First-principles data

With PBEsol, we obtain for a 4-atom Nb cluster on β-Si3N4(10-10) with 4.5 NH2 and 4.5 NH per nm² (most favorable adsorption geometry found, cluster unreacted with the surface) (remark: the same calculation in r2SCAN+rVV10 missed its lab check; rests on an intact structure that is metastable against reacting with the surface) an average adatom–adatom binding energy per atom of the cluster, isolated-adatom reference (positive = attractive) of 2.86 eV, a ΔE per atom relative to bulk metal of 2.96 eV and a reaction energy for dissociation into adsorbed fragments of 2 and 2 atoms of 3.73 eV.
Calculations on RuCp2 adsorbed on bare Ta(110) (coverage 0.81 per nm², intact) with r2SCAN+rVV10 (remark: partly dissociated, with a bond stretched by over 18%) yield an E_def,surf of 0.43 eV.
With r2SCAN+rVV10, we obtain for the etch step (*Ge)(*GeH)2GeF + F2(g) → (*Ge)(*GeH)GeF2 + *GeHF (F2 breaking the Ge-Ge chain bond) on Ge(110), with one H on each top Ge atom (1.36 nm² cell) (remark: not checked against measurements; the molecule's second half may instead land elsewhere or escape) an energy of the product state with respect to the non-interacting reactants of -5.72 eV.
Calculations on an ordered monolayer of the carboxylic acid C7H5F9O2 (R-COOH → RCOO* + ½ H2, R = 1H,1H,2H,2H-perfluorohexyl) on clean Rh(111) (molecular coverage 2.3 nm⁻², 1 per periodic cell) with r2SCAN+rVV10 on rev-vdW-DF2 geometries (remark: not checked against measurements) yield an energy of reaction per attached molecule starting from the unfunctionalised substrate and the gas (negative if downhill) of -1.49 eV and a bare-surface work function Φ_0 of 5.25 eV.
With r2SCAN+rVV10, we obtain for Hf0.5Zr0.5O2:N in the monoclinic P21/c phase, N on 3.12% of the anion sublattice, compensating V_O on 1.56% of sites (epitaxial constraint: polar phase (111), biaxial strain +2%, orientation of lowest energy for this phase, 1 SQS, Hf16Zr16O61N2) a mean Bader charge on Hf atoms of 2.70 e, a mean Bader charge on Zr atoms of 2.67 e, a mean Bader charge on O atoms of -1.35 e and a mean Bader charge on N atoms of -1.71 e.
With HSE06-D3(BJ)//r2SCAN+rVV10, we obtain for the etch step CH2F2(g) → CH2F (on 1 O) + F (on 1 Ge) (CH2F2 breaking its C-F bond) on pristine rutile GeO2(110) (1.07 nm² slab model) (remark: not checked against measurements; sensitive to the slab's thickness) an E(TS) − E(adsorbed reactants) of 1.39 eV, a TS energy relative to isolated reactants of 0.76 eV, a reverse barrier of 2.63 eV and an overall energy barrier (largest rise from any state to a later one) of 1.39 eV.
With r2SCAN, we obtain for an O atom (bonded to 3 Ga; 2.86 Å from the defect) at an O vacancy (charge 0; the missing O was bonded to 3 Ga; nearest metals Ga at 1.6 Å, Ga at 1.6 Å, Ga at 2.7 Å, Ga at 3.1 Å and Ga at 3.6 Å) in non-crystalline Ga2O3 (remark: not checked against measurements; a learned potential made the glass; with the core hole its sign may differ) an initial-state oxygen 1s core-electron binding energy minus its mean value in the film without defects of 0.51 eV and a ΔE_B(O 1s, initial state) with respect to the same site in the defect-free cell of 0.12 eV.
Calculations on the reaction Si-O + HCl → Si-Cl + H-O of one molecule with one Si-O bond in borophosphosilicate glass with three B and two P to 14 Si (modelled as Si28B6P4O75) (at one 1.6 Å bond picked as typical, with the attacked Si bonded to 4 O, and the leaving O to 2 Si at an angle of 138° to the bond, at the transition state) with r2SCAN+rVV10 (remark: the glass is a bond-switching model; the attacked bond doesn't fully break) yield a distance between the attacked Si and the leaving O of 1.73 Å, a Si(attacked)–Cl(molecule) distance of 2.56 Å, a d(Cl_molecule–H_transferred) of 1.78 Å and an interatomic distance between the departing O and the migrating H of 1.06 Å.
Calculations on the recoil ejection of O from the surface of bare (10-10) surface of wurtzite ZnO (O bonded to 4 Zn atoms of the slab and 0.99 Å lower than the highest atom, initial velocity along the outward normal, 1.34 nm² supercell, T = 0 K) with r2SCAN molecular dynamics (remark: not checked against measurements) yield an E_th for recoil ejection of 7.81 eV and a recoil threshold energy normalised by the frozen-atom removal energy of 1.13.
With rev-vdW-DF2, we obtain for gaseous GaC8H20NO in the saturated vapor over solid Ga2(C6H14NO)2(Me)4 (C6H14NO has SMILES CC(C)N([O-])C(C)C) (P-1 molecular crystal, 1 f.u. per primitive unit cell, hypothetical packing using the Al analogue as template) (remark: this method missed its lab check on differences between like compounds; melting and decomposition are ignored; this method overstates metal-organics' vapor pressures, on average over tenfold; this functional's sublimation energies depend on the pseudopotentials) a mole fraction at T(P_vap = 1 Torr) of 0.58.
With PBEsol on r2SCAN geometries, we obtain for vacancy-mediated Rh diffusion in Ni2Al3 in P-3m1 (replacing aluminum, with an aluminum-site vacancy as its partner) (remark: the same calculation in r2SCAN missed its lab check) an E_a for diffusion at constant c_v of 0.94 eV.
With harmonic transition-state theory on optB88-vdW//rev-vdW-DF2, we obtain for SiH2Cl2* → SiH2Cl* + Cl* over Si-terminated NbSi2(10-12) in the presence of 7.8 CH3 per nm² (lateral cell area: 1.53 nm²) (remark: the same calculation in rev-vdW-DF2 missed its lab check on clean surfaces' barriers; the surface itself rearranges; the layer rearranges into a higher form than its reference, and a lower one may exist; may include a further rebuilding of the surface) a log10 of the reverse rate constant in s⁻¹ at 300 °C, per site at unit coverages of 1.5.